First-principles data

When Al(AsF₆)F₂ [C2/m] is calculated with diffusion Monte Carlo on cohesion (with LDA's fixed nodes, against r²SCAN), the diffusion Monte Carlo correction to the cohesive energy is -0.02 eV/atom.
When chalcopyrite BeSiAs₂ [I4̄2d] is calculated with diffusion Monte Carlo on cohesion (with LDA's fixed nodes, against r²SCAN), the diffusion Monte Carlo correction to the cohesive energy is -0.06 eV/atom.
We ran diffusion Monte Carlo on cohesion (with LDA's fixed nodes, against r²SCAN) on LiBe₄BN₄ [Pmmn] and found that its diffusion Monte Carlo correction to the cohesive energy is -0.14 eV/atom.
We ran diffusion Monte Carlo on cohesion (with LDA's fixed nodes, against r²SCAN+rVV10) on SiBAsO₆ [P1] and found that its diffusion Monte Carlo correction to the cohesive energy is -0.04 eV/atom.
We ran diffusion Monte Carlo on cohesion (with LDA's fixed nodes, against r²SCAN) on B₂AsP [I4̄2d] and found that its diffusion Monte Carlo correction to the cohesive energy is -0.03 eV/atom.
We ran diffusion Monte Carlo on cohesion (with LDA's fixed nodes, against r²SCAN+rVV10) on AlPSe₂S₂ [P222] and found that its diffusion Monte Carlo correction to the cohesive energy is -0.12 eV/atom.
When Ca3AsN [Pnma] is calculated with diffusion Monte Carlo on cohesion (with LDA's fixed nodes, against r²SCAN), the diffusion Monte Carlo correction to the cohesive energy is -0.24 eV/atom.
When orthorhombic beryllium silicon nitride [Pna2₁] is calculated with diffusion Monte Carlo on cohesion (with LDA's fixed nodes, against r²SCAN), the diffusion Monte Carlo correction to the cohesive energy is -0.04 eV/atom.